DFT results

| formula | system | method | remark | result |
|---|---|---|---|---|
| Cu on Ta's site in amorphous TaB2 | mean over sites | PBEsol on r2SCAN geometries | not checked against measurements; a learned potential made the glass; some hops end in hardly any well; sites were chosen for an easy hop of the host's atom | activation barrier for a jump into an adjacent vacant Ta site 0.31 eV |
| Mg atom occupying an Ta site in amorphous Ta4N5 | averaged over sites | DFT (r2SCAN) | not checked against measurements; a learned potential made the glass; only 2 sites gave a value; sites were chosen for an easy hop of the host's atom | activation barrier for a jump into an adjacent vacant Ta site 0.41 eV |
| K atom occupying an Ta site in amorphous Ta4N5 | averaged over sites | DFT (r2SCAN) | not checked against measurements; a learned potential made the glass; only 1 site gave a value; sites were chosen for an easy hop of the host's atom | activation barrier for a jump into an adjacent vacant Ta site 3.20 eV |
| Ag atom occupying an Ta site in amorphous Ta50N32O18 | averaged over sites | RPBE on r2SCAN geometries | not checked against measurements; a learned potential made the glass; only 2 sites gave a value; sites were chosen for an easy hop of the host's atom | activation barrier for a jump into an adjacent vacant Ta site 0.90 eV |
| Al atom occupying an Ta site in amorphous Ta50N32O18 | averaged over sites | PBEsol on r2SCAN geometries | not checked against measurements; a learned potential made the glass; other atoms move most in some hops; some hops don't start from their lowest state; sites were chosen for an easy hop of the host's atom | activation barrier for a jump into an adjacent vacant Ta site 0.71 eV; Q − Q_self for the vacancy hop, with Ta as the self-diffusing atom (barrier difference less binding) -1.13 eV |